Formula	Case	Method	Number of gauche bonds in the tails [per cell]	Mean number of bonds to the surface [per molecule]	Mean bond length from the molecule's O to the surface's Mo [Å]
bare Mo(110)	ordered monolayer of the alcohol C18H38O (R-OH → RO* + ½ H2, R = octadecyl), 4.09 molecules per nm², 2 per cell	rev-vdW-DF2	0	3	2.21